Calculations on BeCd2ZnSe4 (R3m) (on the lattice of BeCd2ZnS4) with HSE06 hybrid DFT yield a calculated direct band gap of 2.217 eV.
Calculations on HfSiGe2O8 (Cmmm) with HSE06 hybrid DFT yield a calculated direct band gap of 4.287 eV.
Calculations on Be₃HgS₂Se₂ (Pmm2) (under biaxial strain of -1.6% in the (001) plane) with HISS yield a calculated direct band gap of 2.760 eV.
With HSE06 hybrid DFT, we obtain for Mg4Sn3GeSb8 (P1) a calculated direct band gap of 0.975 eV.
With CAM-B3LYP, we obtain for Mg5SSe4 (I4/mmm) (-0.75% biaxial strain in the (001) plane) (remark: doubtful: the k-mesh, or the interpolation on it, may be too coarse) a calculated direct band gap of 6.516 eV.
Calculations on AlIn₂N₃ (P3̄m1) (at 3 gigapascals) with WC yield a calculated direct band gap of 1.248 eV.
Calculations on pyrite-type GeN₂ with TASK yield a calculated direct band gap of 3.895 eV.
With DD-RSH-CAM, we obtain for SnMg₂GeN₄ (Pmn2₁) (under uniaxial strain of -0.5% in the [100] direction) a calculated direct band gap of 3.348 eV.